AlGaSeS, 2D sheet, parallel-stacked bilayer, Se on top of Se by PBEsol+D3(BJ) → adhesion energy between the two layers 0.414 J m-2
W2Ti2S5Se3 [No. 8] by r2SCAN+D3(BJ) → electronic density of states near the Fermi level (within about 0.4 eV) 0.468 states/eV per atom
Ru2LaAsSi [No. 107] by HSE12s+SOC → electronic density of states near the Fermi level (within about 0.4 eV) 0.331 states/eV per atom
AgRhW2 [No. 123] by RPA@r2SCAN → formation energy from the elements 0.4 eV per atom
InGa2AsPSb [Pmm2], 1 + 1 superlattice by PBEsol → computed bandgap 0.0 eV
Ni4Si [I4/m] by PBEsol+SOC → computed bandgap 0.0 eV
VTa2 [No. 123] by AM05 → electronic density of states near the Fermi level (within about 0.4 eV) 1.500 states/eV per atom
PtTi3 [No. 223] by v2-sregTM → electronic density of states near the Fermi level (within about 0.4 eV) 1.232 states/eV per atom